{"compound": "Zr2MoTc", "space_group": "Fm-3m", "method": "PBEsol", "volume [Å³/atom]": 17.5}
{"compound": "DyCuCd", "space_group": "P-62m", "method": "phonons alone in r²SCAN, at 300 K", "mean free path of electrons at 300 K in r2SCAN [nm]": 7.2}
{"compound": "CuTa3O8", "space_group": "P21/c", "method": "HSEsol", "formation energy [eV/atom]": -2.66}
{"compound": "Be2PH", "space_group": "Pm", "method": "an NMR calculation (GIPAW in r²SCAN-L)", "largest span of ³¹P's shielding [ppm]": 303}
{"compound": "LiVWS4", "space_group": "Pmma", "method": "r²SCAN+rVV10", "volume [Å³/atom]": 16.3}
{"compound": "Ag2CdSnTe4", "space_group": "I-4", "system": "temperature: 600, bands: hse06, carriers: electrons, doping: 19", "method": "perturbation theory (r²SCAN)", "electronic permittivity, as AMSET was given it": 11.3}
{"compound": "Ba2LaAgTi4O12", "space_group": "Amm2", "method": "r²SCANh", "calculated band gap [eV]": 3.01}
{"compound": "TaWAs2", "space_group": "P-6m2", "method": "r²SCAN+rVV10", "formation energy [eV/atom]": -0.27}
{"compound": "Tl2WO3(TeO3)", "space_group": "P213", "system": "(110) surface", "method": "r2SCAN", "surface energy [J/m2]": 0.27}
{"compound": "NOF3 (trifluoroamine oxide)", "space_group": "R3m", "method": "HSE06", "calculated band gap [eV]": 7.79}
{"compound": "CsCdBr2Cl (201)", "space_group": "P4/mmm", "method": "r2SCAN", "surface energy [J/m2]": 0.20}
{"compound": "KLaCd2Te2S2", "space_group": "P-3m1", "method": "r²SCAN+rVV10", "density [g/cm³]": 4.68, "energy above competing phases [meV/atom]": 37, "cohesive energy [eV/atom]": 3.70}
{"compound": "Y2Cu2O5", "space_group": "Pnma", "method": "r²SCAN+U", "density [g/cm³]": 5.16, "energy above competing phases [meV/atom]": 49}
{"compound": "ZnGa2GeN4", "space_group": "I-4", "system": "temperature: 300", "method": "r2SCAN", "lattice thermal conductivity along c at 300 K by the Boltzmann equation in r2SCAN [W/(m K)]": 85.82, "rise in the lattice thermal conductivity in r2SCAN at 300 K with one isotope of each element [%]": 12.3}
{"compound": "Zr6N5", "space_group": "R-3m", "method": "r2SCAN", "magnetic moment [μB/atom]": 0.00}
{"compound": "HfZrRuPtSnTe", "space_group": "Pmm2", "method": "r2SCAN", "volume [Å³/atom]": 21.2}
{"compound": "Ge2Sb2TeSe4", "space_group": "P-3m1", "method": "HSE06+D3", "calculated band gap [eV]": 0.42}
{"compound": "Na3Cu3SeS2", "space_group": "Cmcm", "method": "an independent-particle absorption spectrum (r²SCAN+rVV10, shifted to HSE06's gap)", "calculated height of the onset of absorption above the band gap [eV]": 0.01, "birefringence at 589 nm": 0.513, "refractive index at 589 nm": 2.58}
{"compound": "Zr2V2C3 (201)", "space_group": "C2/m", "method": "r2SCAN", "surface energy [J/m2]": 2.37}
{"compound": "TiNb2C3", "space_group": "P-3m1", "method": "r2SCAN", "formation energy [eV/atom]": -0.76}
{"compound": "MgMn4S5", "space_group": "I4/mmm", "method": "r²SCAN, Reuss's bound at 300 K", "Reuss bulk modulus at 300 K by r2SCAN [GPa]": 78.8}
{"compound": "ZnGa4ON4", "space_group": "R3m", "method": "r2SCAN", "formation energy [eV/atom]": -0.84}
{"compound": "AlN", "space_group": "Pmn21", "observed": "AlN (hexagonal): band gap = 6.2 eV (300 K, direct)", "method": "HSE06", "calculated band gap [eV]": 5.35}
{"compound": "Zn2GaO2N (10-10)", "space_group": "P6_3mc", "method": "r2SCAN", "ionization potential [eV]": 5.21}